First-principles data

* reaction TiCpCl3* → Ti(cyclo[CCHCHCHCH])Cl3* + H* on Al-terminated Al3Ti(110) precovered with 7.1 CH3 per nm², slab cell with a surface area of 1.4 nm²: rev-vdW-DF2 (remark: this method missed its lab check on clean surfaces' barriers; an adsorbed state may be short-lived; the layer has a lower arrangement that the search missed; the search may have missed a lower arrangement of the layer; the layer is metastable) activation energy from the adsorbed reactant 2.11 eV
* HCOOH* → COOH* + H* on ethylbenzene-precovered Ru(10-15) (1.8 molecules/nm²), 1.69 nm² cell, PhEt: ethylbenzene: rev-vdW-DF2 (remark: this method missed its lab check on clean surfaces' barriers; an adsorbed state may be short-lived; the saddle is mainly another motion than the bond's breaking) activation energy from the adsorbed reactant 0.13 eV